DFT results

With r2SCAN ΔSCF on HSE06 geometries, we obtain for a Zr atom (bonded to 1 H at 2.04 Å and 6 O at 2.05 to 2.28 Å; bonded to the added H; 1.4 Å into the orthorhombic Hf0.5Zr0.5O2 from the interface) at an O vacancy with added 2 H (charge 0; 0.3 Å into the amorphous SiO2 from the interface) in a stack of orthorhombic Hf0.5Zr0.5O2(100) on amorphous SiO2 (remark: atoms' shifts narrowly missed their lab check; one small model of the interface; the alloy is an ordered stand-in; atoms move off their sites) a zirconium 3d binding-energy shift relative to the mean line inside defect-free orthorhombic Hf0.5Zr0.5O2 of 0.16 eV.
Calculations on a Ga atom (bonded to 4 O at 1.82 to 1.92 Å) (the higher in coupling of 2 such) in amorphous indium gallium oxide with an atomic In:Ga ratio of 1:2 (defect-free, quenched sample 6) with DFT-r2SCAN (remark: such values missed their lab check; a learned potential made the glass) yield a C_Q(⁷¹Ga) of 22.2 MHz and an asymmetry η_Q of the quadrupole coupling tensor of 0.36.
With DFT-r2SCAN, we obtain for an O atom (bonded to 2 Ga and 2 Zn; 2.59 Å from the defect) at an O vacancy with one H 4.0 Å away (charge -1; as H on metal; the missing O was bonded to 2 Ga and 2 Zn; the metals nearest to the vacant site are Ga at 1.3 Å, Zn at 1.8 Å, Zn at 2.0 Å, Zn at 3.1 Å and Ga at 3.6 Å) in a-In–Ga–Zn–O with cation ratio In:Ga:Zn = 1:3:6 (remark: such values missed their lab check; a learned potential made the glass; metals trap two of the electrons, and in HSE06 such forms are almost never as stable as charge +1; includes a lasting rearrangement of the glass) a nuclear quadrupole coupling constant C_Q of ¹⁷O of 4.16 MHz and an asymmetry η_Q of the quadrupole coupling tensor of 0.47.
With PBEsol on HSE06 geometries, we obtain for the Ca–Cu complex (Ca_Al–Cu_i) in alpha-Al2O3 (charge +2, spin 1, about C1 symmetry, nucleus: O with 1 Cu at 1.92 Å and 4 Al at 1.95 to 2.11 Å, 1.92 Å from the atom with the most spin) an isotropic ¹⁷O HFCC of -15.3 MHz, an axial component of the ¹⁷O hyperfine tensor, (A∥ − A_iso)/2 of -14.9 MHz, an electric quadrupole interaction constant eQV_zz/h of O-17 of -3.57 MHz and a spin density integrated over the atom's Voronoi cell of 0.169 electrons.